First-principles data

tetragonal KMnF₃ in I4/mcm, -1.5% uniaxial strain parallel to [001]; PBEsol+U (remark: not the ground state); total magnetic moment per atom: 1.00 Bohr magnetons per atom
cubic SrMnIn₃ in Pm3̄m; vdW-DF-cx; total magnetic moment per atom: 0.00 Bohr magnetons per atom
orthorhombic Ru₂Ni₄CoCu in C222, using the Ru₂Ir₄CoCu cell parameters; DFT-HSE06; total magnetic moment per atom: 1.24 Bohr magnetons per atom
CrSeBr in C2/m, spins up-up-down; GAM; total magnetic moment per atom: 0.33 Bohr magnetons per atom
monoclinic Ca₂MnSbO₆ in C2/m; r2SCANh (remark: not the ground state); total magnetic moment per atom: 0.40 Bohr magnetons per atom
CoPt2Pd5 in I4/mmm, spins ferromagnetic; DFT-r2SCAN; total magnetic moment per atom: 0.57 Bohr magnetons per atom
tetragonal Mn₂IrCo₂PdGa₂ in P4̄m2, at 8 GPa; DFT-PBEsol; total magnetic moment per atom: 1.12 Bohr magnetons per atom
tetragonal ScMnAu₂ in P4/mmm; MS1 (remark: not the ground state); total magnetic moment per atom: 1.05 Bohr magnetons per atom